amorphous HfO2 with 6.7 OH per nm², reaction [C3H7O]* + Hf(NMe2)4 → NMe2* + [C3H7O]Hf(NMe2)3 (Hf(NMe2)4 = tetrakis(dimethylamido)hafnium) at a full inhibitor layer of isopropanol (bound by iPrOH + OH* → C3H7O* + H2O; 5.0 per nm²), less one molecule per cell,, 1.19 nm² cell, gas at 10 Pa by transition-state theory on optB88-vdW//r2SCAN+rVV10 (remark: not checked against measurements; an unconfirmed saddle; one patch of a glass that a learned potential made; with estimated vibrations) -> log10 of the rate constant of the reaction from the adsorbed state in s⁻¹ (250 °C) -21.9
a-SiO₂ with a surface OH coverage of 4.1 per nm², reaction [C5H13O2Si]* + Ru(PhEt)(Et-chd) → [C5H13O2Si]Ru(PhEt)* + Et-chd (Ru(PhEt)(Et-chd) = (1-ethyl-1,4-cyclohexadiene)(ethylbenzene)ruthenium) at a full inhibitor layer of trimethoxy(propyl)silane (bound by Si(nPr)(OMe)3 + H* → SiC5H13O2* + CH4O; 2.8 per nm²), supercell area 1.45 nm², p_gas = 10 Pa by transition-state theory on rev-vdW-DF2//r2SCAN+rVV10 (remark: not checked against measurements; from a constrained structure, not a true saddle; one patch of a glass that a learned potential made; the constraint may raise the top; the slab has a lower form; the true top may be higher; with estimated vibrations) -> log10 of the rate constant of the reaction from the adsorbed state in s⁻¹ (250 °C) -17.4
clean (110) facet of W, reaction [C8H18O3P]H* + MoCl5 → [C8H18O3P]MoCl4* + HCl at a full inhibitor layer of octylphosphonic acid (bound by OctPO3H2 → PC8H18O3* + ½ H2; 5.4 per nm²), supercell area 1.48 nm², p_gas = 10 Pa by transition-state theory on optB88-vdW//r2SCAN+rVV10 (remark: not checked against measurements; each molecule is taken to wait as the bound ion; from a constrained structure, not a true saddle; the adsorbed precursor is ionized, so this holds only at about one per cell; with estimated vibrations) -> log10 of the rate constant of the reaction from the adsorbed state in s⁻¹ (400 °C) -15.5
clean (111) facet of Cu, reaction RuCpEt(CO)2 → Ru(C5H5)(CO)2* + Et* (RuCpEt(CO)2 = dicarbonyl(cyclopentadienyl)(ethyl)ruthenium), supercell area 0.88 nm², p_gas = 10 Pa by transition-state theory on rev-vdW-DF2//r2SCAN+rVV10 (remark: this method missed its lab check on sticking probabilities; a lower path may exist; the saddle may be that of another motion) -> log10 of the rate constant of the reaction from the adsorbed state in s⁻¹ (250 °C) 3.9, log10 of the reverse rate constant in s⁻¹ (250 °C) -1.0, log10 of the forward rate per site in s⁻¹, ignoring the reverse reaction (250 °C) -3.8
bare Ru(0001), reaction [C4H9S]* + Si(OH)(OtBu)3 → OH* + [C4H9S]Si(OtBu)3 (Si(OH)(OtBu)3 = tris(tert-butoxy)(hydroxy)silane) at a full inhibitor layer of butanethiol (bound by BuSH → C4H9S* + ½ H2; 5.7 per nm²), less one molecule per cell,, 1.57 nm² cell, gas at 10 Pa by transition-state theory on rev-vdW-DF2//r2SCAN+rVV10 (remark: not checked against measurements; a surface atom is drawn up, over an unknown barrier; an inhibitor lifts off the surface, over an unknown barrier; from a constrained structure, not a true saddle; with estimated vibrations) -> log10 of the rate constant of the reaction from the adsorbed state in s⁻¹ (250 °C) -57.2
TiN(111) terminated by a full O overlayer where the next N plane would sit, with one H per three O, reaction Ru(C6H6)(chd) → Ru(C6H6)* + chd (Ru(C6H6)(chd) = (benzene)(1,3-cyclohexadiene)ruthenium), supercell area 0.93 nm², p_gas = 10 Pa by transition-state theory on rev-vdW-DF2//r2SCAN+rVV10 (remark: this method missed its lab check on sticking probabilities; crowded by its periodic images; its electronic state is in doubt; with estimated vibrations) -> log10 of the rate constant of the reaction from the adsorbed state in s⁻¹ (250 °C) -13.0
amorphous Al2O3 with 7.2 OH per nm², reaction [C6H6N]* + MoO2Br2 → Br* + [C6H6N]MoO2Br at a full inhibitor layer of aniline (bound by aniline + OH* → C6H6N* + H2O; 4.5 per nm²), 1.11 nm² cell, gas at 10 Pa by transition-state theory on optB88-vdW//r2SCAN+rVV10 (remark: not checked against measurements; from a constrained structure, not a true saddle; one patch of a glass that a learned potential made; the slab has a lower form; the top may be a constrained point on the way into the layer; with estimated vibrations) -> log10 of the rate constant of the reaction from the adsorbed state in s⁻¹ (400 °C) -0.2